Calculated properties

With SCAN, we obtain for B4N3As (space group Pmm2) (+1% biaxial strain in the (100) plane) a density of states within about 0.2 eV of the Fermi level of 0.021 states/eV per atom, an energy relative to the unstrained cell of 3.225 meV/atom and a mean in-plane stress, positive in tension of 7.113 GPa.
With PET-OMat-S+D3(BJ) (machine-learned potential), we obtain for rhombohedral MoSeTe (space group R3m, rhombohedral) (+2.4% biaxial strain in the (0001) plane, other dimensions held) a lowest optical phonon at the zone centre (negative if imaginary) of 140.6 cm⁻¹.
With SevenNet-0 (machine-learned potential), we obtain for rhombohedral ScFeO$_{3}$ (scandium iron oxide) (space group R$\bar{3}$, rhombohedral) a shear modulus (Hill average) of 70.14 GPa, a Young's modulus (Hill average) of 185.0 GPa, a Poisson's ratio (Hill average) of 0.319, a longitudinal speed of sound in a polycrystal of 7.760 km/s, a transverse speed of sound in a polycrystal of 4.001 km/s and an elastic Debye temperature of 594.7 K.
Calculations on Zr2Nb3C2N3 (space group R3m) (at 12 GPa) with DFT (PBEsol) yield a density of states within about 0.2 eV of the Fermi level of 0.318 states/eV per atom.
Calculations on a two-dimensional crystal of FeSbSe$_{4}$ with PET-OMat-S (machine-learned potential) (remark: not the ground state) yield a mean in-plane Young's modulus of the sheet of 28.89 N/m.
Calculations on a sheet of CrNbSe4 with DFT (PBEsol) yield a density of states within about 0.2 eV of the Fermi level of 0.444 states/eV per atom, a spin polarisation near the Fermi level of 10.18 % and a largest spin moment on one atom of 2.265 μB.
With SevenNet-l3i5 (machine-learned potential), we obtain for 2H-silicon carbide (space group P6$_{3}$mc, hexagonal) (started as wurtzite) an energy relative to the R3m structure of 0.99 meV/atom.
Calculations on monoclinic MgCd$_{2}$Zn$_{3}$O$_{6}$ (magnesium cadmium zinc oxide) (space group Cm, monoclinic) with MACE-MPA-0+D3(BJ) (machine-learned potential) (remark: without LO-TO splitting) yield a top optical phonon of 535 cm-1.
Experimentally, Sn3N4 (γ, spinel, Fd-3m) has a bulk modulus of 149 GPa (equation of state). Calculations on beta-tin nitride with r2SCAN meta-GGA yield a bulk modulus of 126 GPa.
Calculations on rhombohedral SnSi$_{4}$CGe$_{4}$ (space group R3m, rhombohedral) (at 4 GPa) with DFT (PBEsol) yield a density of states within about 0.2 eV of the Fermi level of 0.150 states/eV per atom.
With r2SCAN meta-GGA, we obtain for Ba3SrNb2O9 (space group P63/mmc) (-0.75% biaxial strain in the (0001) plane) a calculated smallest direct gap of 3.968 eV.
Calculations on Pt3NiSi4 (space group Pm) (+1% biaxial strain in the (010) plane) with DFT (PBE) yield a lattice constant a of 5.555 Å, a lattice constant b of 3.528 Å, a lattice constant c of 6.007 Å, a density of 10.67 g/cm³, a mean distance to the nearest neighbour of 2.396 Å and a shortest distance from Pt to its first shell of neighbours of 2.369 Å.
With CHGNet 0.3.0 (machine-learned potential), we obtain for monoclinic Zr$_{3}$WGe$_{3}$Si$_{5}$ (space group P2, monoclinic) (+2.25% shear strain between [010] and [100]) an energy relative to the unstrained cell of -6.891 meV/atom and a shear stress of -0.253 GPa.
Calculations on WMoS3Se (space group P3m1) (-1.2% biaxial strain in the (0001) plane) with GFN1-xTB (tight binding) (remark: doubtful: it relaxed to a cell whose proportions differ from the given one's by over 8%) yield a volume of 17.4 Å³/atom.
Experimentally, unstrained Fe3O4 (magnetite, Fd-3m) has a saturation moment per atom of 0.586 μB (0 K). Calculations on magnetite (Fe3O4) (space group Fd-3m) (+2.4% biaxial strain in the (001) plane) with DFT (PBE) (remark: not the ground state) yield a net moment of 1.93 μB/atom.
Calculations on orthorhombic ordered GeS$_{0.5}$Se$_{0.5}$ (space group Pmn2$_{1}$, orthorhombic) (+1.6% biaxial strain in the (010) plane) with rev-vdW-DF2 (remark: doubtful) yield a mean electron mass of 0.28 m_e.